Simulation summary

optB88-vdW//r2SCAN+rVV10 predicts that the reaction Mo(CO)6 → Mo(CO)5* + CO* at a full inhibitor layer of butyltrihydroxysilane (bound by Si(nBu)(OH)3 → SiC4H11O3* + ½ H2; 5.4 per nm²), less one molecule per cell, on bare W(110) slab (1.48 nm² cell) (remark: not checked against measurements; from a constrained structure, not a true saddle; the inhibitors move aside, over an unknown barrier; the reference layer relaxed to a lower form) has a ΔE‡ relative to the separated reactants of 1.92 eV, an activation barrier from the adsorbed state of 2.69 eV and an increase in TS energy caused by the inhibitor, relative to the uninhibited surface, each at its best site of 6.42 eV.

rev-vdW-DF2//r2SCAN+rVV10 gives the reaction MoCl5 → MoCl4* + Cl* at a full inhibitor layer of aniline (bound by aniline → C6H6N* + H*; 1.4 per nm²) on amorphous SiO$_{2}$ after drying, with exposed, strained Si and a free OH coverage of 1.4 per nm² (1.45 nm² cell) (remark: not checked against measurements; one patch of a glass that a learned potential made; the slab has a lower form) a ΔE‡ relative to the separated reactants of 0.44 eV, an activation barrier from the adsorbed state of 1.40 eV and a reaction energy to the adsorbed products, relative to the separated reactants of -0.70 eV.

r2SCAN+rVV10 gives the reaction O-H* + HfI4 → O-HfI3* + HI on β-Si3N4(0001) with 6.0 OH and 6.0 NH per nm² (1.50 nm² cell) (remark: this method missed its lab check on barriers; a lower path may exist; the slab has a lower form) a ΔE‡ relative to the separated reactants of 0.11 eV.

rev-vdW-DF2//r2SCAN+rVV10 gives the reaction O-H* + HfCp2Me2 → O-Hf(C5H5)Me2* + CpH (HfCp2Me2 = bis(cyclopentadienyl)dimethylhafnium) at a full inhibitor layer of butanethiol (bound by BuSH + OH* → C4H9S* + H2O; 3.3 per nm²), less one molecule per cell, on amorphous HfO$_{2}$ with 6.7 OH per 100 Å² of surface (1.19 nm² cell) (remark: not checked against measurements; one patch of a glass that a learned potential made) a ΔE‡ relative to the separated reactants of 0.52 eV, an activation barrier from the adsorbed state of 1.26 eV, an increase in TS energy caused by the inhibitor, relative to the uninhibited surface, each at its best site of 0.29 eV, a reaction energy to the adsorbed products, relative to the separated reactants of -0.66 eV and an overall energy change of reaction from isolated reactants to isolated products of -0.30 eV.

optB88-vdW//r2SCAN+rVV10 predicts that the reaction Ru(PhEt)(Et-chd) → Ru(PhEt)* + Et-chd* (Ru(PhEt)(Et-chd) = (1-ethyl-1,4-cyclohexadiene)(ethylbenzene)ruthenium) at a full inhibitor layer of butanal (bound by butanal → C4H7O* + ½ H2; 3.8 per nm²), less one molecule per cell, on bare Ru(0001) slab (1.57 nm² cell) (remark: not checked against measurements; from a constrained structure, not a true saddle; the inhibitors move aside, over an unknown barrier) has a ΔE‡ relative to the separated reactants of 0.87 eV, an activation barrier from the adsorbed state of 1.97 eV and an increase in TS energy caused by the inhibitor, relative to the uninhibited surface, each at its best site of 2.69 eV.